Simulation summary

Task: estimate the r2SCANh result for In2SnO5 (space group Cmcm).
Answer: volume 14 Å³ per atom

Q: What does r2SCAN+rVV10 give for Mg3In2Se6 (space group No. 146)?
A: The volume is 28 Å³ per atom.

Task: estimate the r2SCAN result for Y2Hf2O5Se2 (space group No. 139).
Answer: volume 17 Å³ per atom

Q: What does r2SCAN give for Y11Pd4Al9 (space group No. 65)?
A: The volume is 23 Å³ per atom.

Q: What does optB86b-vdW give for LiHf3Te6 (space group P-3m1)?
A: The volume is 28 Å³ per atom.

Q: What does r2SCAN+rVV10 give for LaC (space group No. 139)?
A: The volume is 20 Å³ per atom.

Task: estimate the rev-vdW-DF2 result for LaGeBi (space group Cmcm).
Answer: volume 28 Å³ per atom

Task: estimate the r2SCAN result for Mn2Pd3 (space group No. 139).
Answer: volume 15 Å³ per atom

Q: What does r2SCAN give for LiTi3O6 (space group No. 12)?
A: The volume is 10 Å³ per atom.

Task: estimate the r2SCAN result for Ca6TiO8 (space group Fm-3m).
Answer: volume 14 Å³ per atom

Task: estimate the r2SCAN result for Au2Cd3 (space group I4/mmm).
Answer: volume 19 Å³ per atom

Task: estimate the r2SCAN+rVV10 result for Sr2Zn2GaSi (space group No. 69).
Answer: volume 24 Å³ per atom